DFT results

tetragonal manganese(II) sulfide (MnS) [I$\bar{4}$m2] by GGA-PBEsol -> unit cell dimension a 3.835 Å, lattice constant c 5.222 Å, theoretical density 3.762 g/cm3, average nearest-neighbour interatomic distance 2.320 Å [expt.: MnS (Fm-3m): density 4 g/cm³]